Computed values

rhombohedral ordered NaSbSe₀.₅S₁.₅ (R3̄m) / r²SCAN (remark: doubtful: the cell's symmetry or starting geometry may have kept it from a lower structure) / total-energy difference E − E(ordered Pm): 6.826 meV/atom
triclinic ordered PtS₁.₅Te₀.₅ (P1̄) / HSE06+D3(BJ) (remark: doubtful: it includes the strain energy of another functional's geometry) / total-energy difference E − E(ordered Pm): 8.522 meV/atom